At the GGA-PBEsol level, tetragonal SmZn2Al2 (I4/mmm, tetragonal) (remark: not the ground state) shows a mean atomic volume of 18.8 Å3/atom. According to HSE, Sr3CaY2O6 (Cm) has a mean atomic volume of 15.2 Å3/atom. According to r2SCAN+D3(BJ), a sheet of monoclinic AsP3 (Pm, monoclinic) (2 layers) (remark: doubtful) has an electron affinity of 4.11 eV. At the SevenNet-0 (machine-learned potential) level, the (110) surface of NaO2Cl (C2/c) (12.9 Å film) shows a specific surface energy of 0.15 J/m².